Computed values

gas-phase dissociation AlMe(NH2)2⁺ → Al(NH2)2⁺ + CH3 by ωB97M-V//ωB97X-D3(BJ) (remark: not checked against measurements) -> reaction energy for dissociation at 0 K 1.29 eV
gas-phase dissociative ionization e⁻ + BH2(OMe) → BH(OMe) + H⁺ + 2 e⁻ by r2SCAN-D4//ωB97X-D3(BJ) (remark: not checked against measurements) -> thermochemical onset at 0 K 17.83 eV
HfZrO4 (Pc), Y on Hf's site next to interstitial H, polar orthorhombic phase, Hf and Zr in alternate (001) planes, charge -2, C1 symmetry, atom: the defect's H, with 1 Zr, 1 Hf, 5 O and 1 Y as neighbours by r2SCAN meta-GGA -> single-atom spring constant k_max along the stiffest direction with all other atoms clamped 8.05 eV/Å², middle eigenvalue of the on-site force-constant matrix with all other atoms held fixed 5.09 eV/Å², lowest eigenvalue of the single-atom Hessian (all other atoms frozen) 4.37 eV/Å², decrease in harmonic zero-point energy on replacing hydrogen with deuterium 67 meV
Ga2O3 with an amorphous structure, O atom (neighbours Ga at 1.81 Å (which has 4 O), Ga at 1.85 Å (4 O), Ga at 2.01 Å (4 O); 2.73 Å from the defect) at an O vacancy (charge +1; the missing O was bonded to 3 Ga; nearest metals Ga at 1.7 Å, Ga at 1.9 Å, Ga at 2.5 Å, Ga at 3.0 Å and Ga at 3.5 Å) by LAK on r2SCAN geometries (remark: not checked against measurements; a learned potential made the glass; this form is never the stable one in HSE06) -> Fermi contact coupling A_iso of ¹⁷O -41.5 MHz, principal ¹⁷O hyperfine coupling constant of smallest magnitude -30.6 MHz, principal value of A(¹⁷O) with the second-largest magnitude -31.1 MHz, largest-magnitude ¹⁷O A-tensor principal component -62.9 MHz
a-SiO2 slab with 4.1 surface OH per nm², reaction OctSH → C8H17S* + H* (by S-H scission, opening one of the surface's Si-O bonds; OctSH = 1-octanethiol), slab cell with a surface area of 2.90 nm² by HSE06-D3(BJ)//r2SCAN+rVV10 (remark: not checked against measurements; one patch of a glass that a learned potential made; the slab has a lower form) -> ΔE, separated reactants → adsorbed products, annealed surface -0.41 eV
amorphous In-Ga-Zn oxide (In:Ga:Zn = 1:3:6), O vacancy (charge +1; the missing O was bonded to 1 Ga and 2 Zn; nearest metals Zn at 1.7 Å, Ga at 1.7 Å, Zn at 2.3 Å, Zn at 2.6 Å and Ga at 3.3 Å) by LAK on r2SCAN geometries (remark: not checked against measurements; a learned potential made the glass; this form is never the stable one in HSE06) -> standard deviation of the full EPR spectrum due to In, Ga and H hyperfine splittings 61.3 mT, second-moment width √M_2 of the full In, Ga and H ESR hyperfine envelope omitting the nucleus with the largest share of M_2 3.4 mT, normalized participation ratio of the spin density (~150-atom cell) 0.051
the aqueous cleavage of the Si-O bond of SiF3-OSiF3 (a cluster model of SiO2) by HF with H3O⁺, 3 further explicit waters, etchant at 1 mol/L, its parts already together, an alternative to the lowest path found, associative path by PBE0-D3(BJ)/SMD//B3LYP-D4 (remark: this method missed its lab check) -> ΔG‡(25 °C, largest rise from reactants or any earlier minimum) 51.3 kJ/mol
rock salt zirconium nitride, H_i, lowest-energy structure on the migration pathway by r2SCAN meta-GGA (remark: not checked against measurements) -> principal value of the isotropic elastic dipole tensor, P (positive = expansive) 4.8 eV
decomposition of SiH3N(CH3)2* to SiH2N(CH3)2* + H* over Ni/Si-terminated NiSi(111) in the presence of coadsorbed CH2CHCH2 (1.7 nm⁻²), lateral cell area: 1.16 nm² by rev-vdW-DF2 -> silicon-hydrogen distance in the activated complex (bond being broken) 2.36 Å, absolute value of the transition-state imaginary frequency, frozen slab 271 cm^-1, transition-state net Bader charge of the adsorbate -0.28 e, ZPE(TS) − ZPE(reactant state) -0.05 eV
amorphous In-Zn-O with In:Zn = 1:2, Zn atom (bonded to 4 O; 3.87 Å from the defect) at an O vacancy holding one H (charge -1; as H on metal; the missing O was bonded to 2 In and 2 Zn; nearest metals Zn at 1.9 Å, Zn at 2.0 Å, In at 2.2 Å, In at 2.4 Å and Zn at 3.3 Å) by r2SCAN meta-GGA (remark: such values missed their lab check; a learned potential made the glass; it may ionize in a larger cell; metals trap two of the electrons, and in HSE06 such forms are almost never as stable as charge +1) -> ⁶⁷Zn NMR quadrupolar coupling parameter C_Q 18.6 MHz, η (EFG) 0.41
amorphous In-Ga-Zn oxide (In:Ga:Zn = 2:1:2), O atom (bonded to 3 In at 2.07 to 2.13 Å), defect-free, quenched sample 4 by LAK on r2SCAN geometries (remark: such values missed their lab check; a learned potential made the glass; the sign means little, as η is near 1) -> NQCC C_Q for ¹⁷O -4.70 MHz
clean W(110) surface, bis(acetylacetonato)dicarbonylruthenium adsorbed, slab cell with a surface area of 1.48 nm² by transition-state theory on optB88-vdW//r2SCAN+rVV10 (remark: not checked against measurements; crowded by its periodic images; the adsorbed molecule has a nearly broken bond) -> molecular desorption activation energy from the local Arrhenius slope at 250 °C 4.94 eV, log10 k_des (k_des in s⁻¹) for desorption of the intact molecule at 150 °C -36.2, log10 k_des (k_des in s⁻¹) for desorption of the intact molecule at 250 °C -24.9, log10 k_des (k_des in s⁻¹) for desorption of the intact molecule at 350 °C -17.3, log10 k_des (k_des in s⁻¹) for desorption of the intact molecule at 450 °C -11.8
Ru(0001)-(2×2) with 0.25 ML of O in hcp sites, surface Ru atom (bonded to O and 9 Ru, and to Cl of the adsorbate; 1.1 Å below the adsorbate-free surface's top heavy atom) beside intact adsorbed TiCl4, at a coverage of 0.99/nm² by r2SCAN+rVV10 (remark: partly dissociated, with a bond stretched by over 18%; at best metastable, as a reacted form is lower; a bond of the surface opens) -> interatomic distance between bonded Ru and O atoms 2.02 Å, shortest Ru–Ru bond length 2.55 Å, longest Ru-Ru bond distance 2.87 Å, Ru(surface)-Cl(adsorbate) bond distance 2.70 Å
product-side complex on the gas-phase ligand-exchange pathway from MoOCl3 + Al(CH3)3 to MoO(CH3)Cl2 + Al(CH3)2Cl, doublet state by PBE0-D3(BJ)//ωB97X-D3(BJ) (remark: not checked against measurements) -> enthalpy relative to the separated reactants at 298 K -181.4 kJ/mol
a-InGaZnO4 model prepared by cooling at 270 K/ps, O atom (bonded to 2 In, 1 Ga and 1 Zn; to 1 In, 1 Ga and 1 Zn without the defect; 3.81 Å from the defect) at an O vacancy (charge 0; the missing O was bonded to 1 In, 1 Ga and 2 Zn; nearest metals In at 1.6 Å, Zn at 1.8 Å, Ga at 2.3 Å, Zn at 2.8 Å and Ga at 3.4 Å) by r2SCAN meta-GGA (remark: not checked against measurements; a learned potential made the glass; with the core hole its sign may differ) -> O 1s binding energy shift in the initial-state approximation, relative to the O mean in the pristine film 0.31 eV, O 1s binding energy shift in the initial-state approximation, relative to the same atom without the defect 0.33 eV
nitrogen substituting for oxygen in amorphous indium gallium zinc oxide (In:Ga:Zn = 1:1:2), O site, original bond lengths 1.97 Å (Zn) and 2.12, 2.17, 2.30 Å (In), Fermi energy at the CBM, relative to ½N2 and ½O2 by HSE06 hybrid DFT (remark: a learned potential made the glass; not checked against measurements, and a related check on crystals missed; a single hole may be bound too weakly; one site in one model) -> E_f (q = 0) 4.79 eV